## monoclinic AgCa2O6Pu (C2/m, monoclinic)
r²SCAN+U results
net magnetization: 0.00 μB per atom

## orthorhombic C2CoYb (Amm2, orthorhombic)
r²SCAN results
worst-axis ρ0λ: 57.2 ×10⁻¹⁶ Ω m²
spin polarization of the current: 60 %

## UFe5Sn (Pnma)
r²SCAN results
magnitude of the U spin magnetic moment with spin-orbit coupling: 2.27 Bohr magnetons
magnitude of the Fe spin magnetic moment with spin-orbit coupling: 2.67 Bohr magnetons
total spin moment M_spin with spin–orbit coupling (SOC): 9.67 μB per formula unit

## tetragonal CaF6NaTl (P4_2nm, tetragonal)
r²SCAN + SOC results
spin splitting ΔEVB: 0.00 meV
conduction band spin-splitting energy: 0.00 meV